Calculated properties

r2SCAN+rVV10 predicts that a film of zinc pyrovanadate (021) on tin disulfide (0001) has a work of separation of 0.200 J m-2, a smallest cross-interface atomic separation of 2.82 Å and an interfacial dipole energy of 0.165 eV.

r2SCAN+rVV10 predicts that P4/mmm CoPt(100) on I-43d Bi4Ge3O12(110) (remark: this method failed a lab check: work of separation) has a work of separation of 1.53 J m-2.

r2SCAN+rVV10 predicts that I41/a CaZnF4(112) on Fm-3m CaF2(111) has a work of separation of 1.20 J m-2, a smallest cross-interface atomic separation of 2.01 Å and an interfacial dipole energy of 1.20 eV.

r2SCAN+rVV10 gives Im-3m Nb(110) on Fd-3m Ge(110) (remark: this method failed a lab check: work of separation) a work of separation of 3.15 J m-2.

r2SCAN+rVV10 gives a film of sodium(100) on nickel monoboride (010) a work of separation of 1.23 J m-2, a smallest cross-interface atomic separation of 2.59 Å and a contact potential across the interface of -2.54 eV.

r2SCAN+rVV10 gives a film of silver aluminum telluride (110) on titanium dioxide (100) [P4₂/mnm] a work of separation of 0.668 J m-2, a smallest cross-interface atomic separation of 1.79 Å and an interfacial dipole energy of -0.0511 eV.

r2SCAN+rVV10 predicts that a film of RbTmS₂(101̄4) on zinc hexafluorostannate (011̄2) has a work of separation of 0.524 J m-2, a smallest cross-interface atomic separation of 2.20 Å and an interfacial dipole energy of -1.38 eV.

r2SCAN+rVV10 predicts that a film of Bi₂MoO₆(100) on zinc oxide (101̄0) has a work of separation of 1.25 J m-2, a smallest cross-interface atomic separation of 1.95 Å and an interfacial dipole energy of 0.680 eV.

r2SCAN+rVV10 predicts that a film of boron phosphide (110) on rhombohedral lanthanum aluminate (101̄4) has a work of separation of 1.84 J m-2, a smallest cross-interface atomic separation of 1.49 Å and an interfacial dipole energy of 1.74 eV.

r2SCAN+rVV10 predicts that a film of palladium(100) on scandium oxide (110) (remark: this method failed a lab check: work of separation) has a work of separation of 1.46 J m-2.

r2SCAN+rVV10 predicts that a film of platinum disulfide (0001) on MgPdF₆(0001) has a work of separation of 0.393 J m-2, a smallest cross-interface atomic separation of 2.81 Å and an interfacial dipole energy of -2.55 eV.

r2SCAN+rVV10 predicts that a film of vanadium(110) on copper(111), fit 2 has a work of separation of 4.08 J m-2, a smallest cross-interface atomic separation of 2.41 Å and a contact potential across the interface of -0.109 eV.

r2SCAN+rVV10 predicts that I-42d AgInSe2(101) on F-43m InSb(110) has a work of separation of 0.616 J m-2, a smallest cross-interface atomic separation of 2.69 Å and an interfacial dipole energy of 0.632 eV.

r2SCAN+rVV10 gives a film of yttrium dodecaboride (100) on hafnium diboride (112̄0) a work of separation of 4.42 J m-2, a smallest cross-interface atomic separation of 1.72 Å and a contact potential across the interface of 0.680 eV.

r2SCAN+rVV10 predicts that cobalt(0001)/tungsten trioxide (010) (remark: this method failed a lab check: a work of adhesion's change between two substrates) has a work of separation of 1.00 J m-2, a work of adhesion (capped at twice the metal surface energy) of 1.00 J m-2 and a contact angle of 127 degrees.

r2SCAN+rVV10 predicts that double-layer GaGeTe (remark: this method failed a lab check: work of separation) has a work of separation of 0.254 J m-2.

r2SCAN+rVV10 predicts that P3121 Te(10-10) on P63/mmc YCuO2(11-20) has a work of separation of 0.478 J m-2, a smallest cross-interface atomic separation of 2.76 Å and an interfacial dipole energy of 0.560 eV.

r2SCAN+rVV10 predicts that a film of cubic carbon(100) on silicon(100), fit 3 has a work of separation of 5.07 J m-2, a smallest cross-interface atomic separation of 1.91 Å and an interfacial dipole energy of 1.89 eV.

r2SCAN+rVV10 gives a film of copper gallium oxide (011̄2) on VFeSb(100) a work of separation of 1.38 J m-2, a smallest cross-interface atomic separation of 2.05 Å and an interfacial dipole energy of 0.331 eV.

r2SCAN+rVV10 predicts that a film of SrGd₂O₄(001) on germanium(110), fit 2 has a work of separation of 1.30 J m-2, a smallest cross-interface atomic separation of 1.90 Å and an interfacial dipole energy of -1.77 eV.

r2SCAN+rVV10 gives platinum(001)/strontium hafnate (001) (remark: this method failed a lab check: a work of adhesion's change between two substrates) a work of separation of 1.68 J m-2, a work of adhesion (capped at twice the metal surface energy) of 1.68 J m-2 and a contact angle of 109 degrees.

r2SCAN+rVV10 predicts that a film of Ti₂GaC(0001) on hafnium(0001) has a work of separation of 4.28 J m-2, a smallest cross-interface atomic separation of 2.94 Å and a contact potential across the interface of 0.0225 eV.

r2SCAN+rVV10 predicts that a film of lead telluride (111) on molybdenum diselenide (0001) has a work of separation of 0.297 J m-2, a smallest cross-interface atomic separation of 3.30 Å and an interfacial dipole energy of -0.427 eV.

r2SCAN+rVV10 predicts that a film of Pd₇Se₂(100) on platinum(111), fit 2 has a work of separation of 2.88 J m-2, a smallest cross-interface atomic separation of 2.62 Å and a contact potential across the interface of -0.693 eV.